At the GGA-PBEsol level, Al5P4Sb (Cm) shows an enthalpy of formation of -0.45 eV/atom.

At the MACE-MPA-0+D3(BJ) (machine-learned potential) level, Te4O4Se3S (Cm) shows an enthalpy of formation of -0.55 eV/atom.

According to r²SCAN+rVV10, a free-standing 2D crystal of InRhBr₆ (indium rhodium bromide) (C2) (layer count 1) (remark: doubtful: it includes the strain energy of another functional's geometry) has an enthalpy of formation of -0.95 eV/atom.

According to rVV10, Zr2Ag3PdSn2 (Pn-3m) (remark: doubtful: it includes the strain energy of another functional's geometry) has an enthalpy of formation of -0.16 eV/atom.

At the GGA-PBEsol level, the Co-Pd-Ni compound Co₄PdNi₃ (C2/m) shows an enthalpy of formation of 0.04 eV/atom.

At the HSE level, the Ti-Ir-Al compound Ti₆Ir₇Al₁₆ (Fm3̄m) shows an enthalpy of formation of -0.90 eV/atom.

According to r²SCAN, Ag₂PbSnCl₆ (silver lead tin chloride) (R3) (remark: doubtful: it includes the strain energy of another functional's geometry) has an enthalpy of formation of -0.97 eV/atom.

At the GGA-PBEsol level, Cu₂CdGeSeTe₃ (Cm) shows an enthalpy of formation of -0.18 eV/atom.

According to r²SCAN, the Fe-Mo-Co compound FeMo₅Co (Amm2) has an enthalpy of formation of 0.17 eV/atom.

At the GGA-PBEsol level, the Ag-In compound Ag₈In₃ (C2/m) shows an enthalpy of formation of -0.06 eV/atom.

According to MS2, the Mo-W-Ru-Ni compound MoWRu₄Ni₄ (Amm2) (remark: doubtful: it includes the strain energy of another functional's geometry) has an enthalpy of formation of 0.18 eV/atom.

According to r²SCAN, Al₃Ga₃As₂Sb₄ (C222) has an enthalpy of formation of 0.06 eV/atom.